First-principles data

formula; space group; case; method; calculated band gap Eg [eV]
Nd2CN2O2; P-3m1; -; mTASK; 1.59
Ta2Pd; Fmmm; (001) surface, 12.8 Å film; r2SCAN+SOC; 0.00
CoMn3 (110); P4/mmm; 3.9-Å-thick slab; HSE06; 0.00
AlIn2Sb3 (010); Imm2; 13.6-Å-thick slab; PBEsol; 0.68